Simulation summary

SrPbHf₂O₆ (Imm2) | PBEsol | volume per atom: 14 Å³/atom
ErFe₂Si₂ (I4/mmm) | PBEsol | volume per atom: 14 Å³/atom
Ca₄Au₂AsP (P2/m) | r2SCAN+D3(BJ)-ATM | volume per atom: 27 Å³/atom
Ca2N2H (C2/c) | PET-OMat-S (machine-learned potential) | volume per atom: 15 Å³/atom
B2AlInPAs3 (Cm) | SevenNet-0 (machine-learned potential) | volume per atom: 19 Å³/atom
K₂V₂Br₅Cl (Amm2) | PET-OMat-S (machine-learned potential) (remark: not the ground state) | volume per atom: 31 Å³/atom
Zr₂Pd₄HgAu (Cmmm) | HSE06 | volume per atom: 17 Å³/atom
Au₂MnGeSe₄ (I4̄2m) | HSE06 | volume per atom: 25 Å³/atom